DFT results

The reaction CH3* + H* → CH4(g) (recombinative desorption) at two neighbouring top atoms (Ge-CH3 and Ge-H) on otherwise H-covered Ge(111) (1.25 nm² cell) was studied in transition-state theory on r2SCAN+rVV10 (remark: this method missed its lab check on barriers), where its log10 of k in 1/s for the activated step at a temperature of 300 °C equals -9.1, its log10 of k in 1/s for the activated step at a temperature of 400 °C equals -5.7 and its log10 of k in 1/s for the activated step at a temperature of 500 °C equals -3.3.

The reaction O-H* + O-Hf(OH)3* → (O)2Hf(OH)2* + H2O (condensation; following O-H* + HfCl4 → O-HfCl3* + HCl and then O-HfCl3* + H2O → O-HfCl2(OH)* + HCl and then O-HfCl2(OH)* + H2O → O-HfCl(OH)2* + HCl and then O-HfCl(OH)2* + H2O → O-Hf(OH)3* + HCl; the grafted Hf is bonded to two O and one OH of the surface) on monoclinic HfO₂(1̄11) with hydroxyl coverages of 2.3 OH/nm² (terminal) and 2.3 OH/nm² (bridging) (periodic surface cell, 1.31 nm²) was studied in transition-state theory on HSE06-D3(BJ)//r2SCAN+rVV10 (remark: not checked against measurements; the products lie above the transition state), where its log10 of k in 1/s for the activated step at a temperature of 100 °C equals 1.2, its log10 of k in 1/s for the activated step at a temperature of 200 °C equals 3.6, its log10 of k in 1/s for the activated step at a temperature of 300 °C equals 5.2 and its log10 of k in 1/s for the activated step at a temperature of 400 °C equals 6.3.

Within transition-state theory on HSE06-D3(BJ)//r2SCAN+rVV10, the reaction O-MoOCl3* + H2S → O-MoOCl2(SH)* + HCl (co-reactant's ligand exchange; following O-H* + MoOCl4 → O-MoOCl3* + HCl; the grafted Mo is bonded to one O of the surface) on α-cristobalite SiO₂(101) surface with a single-silanol density of 4.9 nm⁻² (periodic surface cell, 1.63 nm²) (remark: r2SCAN+rVV10 missed its lab check on barriers; the products lie above the transition state) is found to have a log10 of the rate coefficient in s⁻¹ for crossing the barrier out of the adsorbed state at 300 °C of 7.8 and a log10 of the rate coefficient in s⁻¹ for crossing the barrier out of the adsorbed state at 400 °C of 8.5.

Within transition-state theory on HSE06-D3(BJ)//r2SCAN+rVV10, the reaction O-H* + MoO2Cl2 → O-MoO2Cl* + HCl (first ligand exchange) on hydroxylated monoclinic ZrO₂(001) with 7.5 bridging OH/nm² (periodic surface cell, 1.07 nm²) (remark: r2SCAN+rVV10 missed its lab check on barriers) is found to have a log10 of the rate coefficient in s⁻¹ for crossing the barrier out of the adsorbed state at 100 °C of -9.0, a log10 of the rate coefficient in s⁻¹ for crossing the barrier out of the adsorbed state at 200 °C of -4.1, a log10 of the rate coefficient in s⁻¹ for crossing the barrier out of the adsorbed state at 300 °C of -1.0 and a log10 of the rate coefficient in s⁻¹ for crossing the barrier out of the adsorbed state at 400 °C of 1.3.